Task: estimate the HSE06 on r²SCAN+rVV10 geometries result for Na-B codoped zincblende ZnO with 16.7% and 16.7% of the cations replaced, respectively (zero pressure, one Zn32Na8B8O48 SQS) (remark: not checked against measurements).
Answer: energy relative to the wurtzite phase 17.8 meV per formula unit

Q: What does LDA give for (Sr, Si)-codoped GaN in the rocksalt structure (4.17% and 4.17% of cation sites, respectively) (zero pressure, one Ga44Sr2Si2N48 SQS) (remark: the same calculation in r2SCAN+rVV10 missed its lab check)?
A: The energy relative to the wurtzite phase is 816.4 meV per formula unit.

Task: estimate the r²SCAN result for Li-Ti codoped zincblende GaN with 4.17% and 8.33% of the cations replaced, respectively (zero pressure, one Ga42Ti4Li2N48 SQS) (remark: not checked against measurements).
Answer: energy relative to the wurtzite phase 43.6 meV per formula unit

Q: What does r²SCAN+rVV10 give for layered hexagonal ZnO with Si donors on 2.08% of the cation sublattice and compensating metal-site vacancies on 2.08% of it, flat layers imposed (zero pressure, one Zn46SiO48 SQS) (remark: not checked against measurements)?
A: The energy relative to the wurtzite phase is 99.3 meV per formula unit.

Task: estimate the r²SCAN+rVV10 result for zb-ZnS:Cd with Cd on 33.3% of cation sites (zero pressure, one Zn32Cd16S48 SQS) (remark: not checked against measurements).
Answer: energy relative to the wurtzite phase -4.8 meV per formula unit

Q: What does r²SCAN+rVV10 give for layered hexagonal (held flat) Al0.67Sc0.33N with Ca on 2.08% of the cation sites and Ti on 2.08% of the cation sites (stress-free, one quasi-random Al30Sc16TiCaN48 cell) (remark: not checked against measurements)?
A: The energy relative to the wurtzite phase is 66.1 meV per formula unit.

Task: estimate the HSE06 on r²SCAN+rVV10 geometries result for AlN in the flat-layer P6_3/mmc-type hexagonal structure (planarity imposed), with Be on 16.7% and Ti on 16.7% of cation sites (zero pressure, one Al32Be8Ti8N48 SQS) (remark: not checked against measurements).
Answer: energy relative to the wurtzite phase 137.0 meV per formula unit

Q: What does HSE06 on r²SCAN+rVV10 geometries give for GaN in the flat-layer P6_3/mmc-type hexagonal structure (planarity imposed), with Sr on 4.17% and Zr on 4.17% of cation sites (zero pressure, one Ga44Sr2Zr2N48 SQS) (remark: not checked against measurements)?
A: The energy relative to the wurtzite phase is 429.8 meV per formula unit.

Task: estimate the r²SCAN+rVV10 result for Mg-Zr codoped zincblende AlN with 25% and 25% of the cations replaced, respectively (zero pressure, one Al24Mg12Zr12N48 SQS) (remark: not checked against measurements).
Answer: energy relative to the wurtzite phase 34.1 meV per formula unit

Q: What does PBEsol give for zinc blende ZnO with Sn on 2.08% of the cation sites and compensating vacancies on 2.08% of the cation sites (stress-free, one quasi-random Zn46SnO48 cell) (remark: not checked against measurements)?
A: The energy relative to the wurtzite phase is 23.0 meV per formula unit.

Task: estimate the LDA result for layered hexagonal ZnO with Y donors on 8.33% of the cation sublattice and compensating metal-site vacancies on 4.17% of it, flat layers imposed (zero pressure, one Zn42Y4O48 SQS) (remark: not checked against measurements).
Answer: energy relative to the wurtzite phase 119.1 meV per formula unit

Task: estimate the PBEsol result for Be-Ti codoped zincblende GaN with 12.5% and 12.5% of the cations replaced, respectively (zero pressure, one Ga36Be6Ti6N48 SQS) (remark: not checked against measurements).
Answer: energy relative to the wurtzite phase -3.9 meV per formula unit

Task: estimate the PBEsol result for (Be, Ge)-codoped GaN in the rocksalt structure (16.7% and 16.7% of cation sites, respectively) (zero pressure, one Ga32Be8Ge8N48 SQS) (remark: the same calculation in r2SCAN+rVV10 missed its lab check).
Answer: energy relative to the wurtzite phase 820.2 meV per formula unit

Task: estimate the HSE06 on r²SCAN+rVV10 geometries result for layered hexagonal (held flat) GaN with Cr on 25% of the cation sites (stress-free, one quasi-random Ga36Cr12N48 cell) (remark: not checked against measurements; a structure has almost no gap, so the k-mesh may be too coarse; an electronic state is unsure).
Answer: energy relative to the wurtzite phase 245.8 meV per formula unit

Q: What does r²SCAN give for Be-Si codoped zincblende GaN with 8.33% and 8.33% of the cations replaced, respectively (zero pressure, one Ga40Be4Si4N48 SQS) (remark: not checked against measurements)?
A: The energy relative to the wurtzite phase is -9.4 meV per formula unit.

Q: What does LDA give for Li-Si codoped zincblende GaN with 2.08% and 4.17% of the cations replaced, respectively (zero pressure, one Ga45Si2LiN48 SQS) (remark: not checked against measurements)?
A: The energy relative to the wurtzite phase is 19.0 meV per formula unit.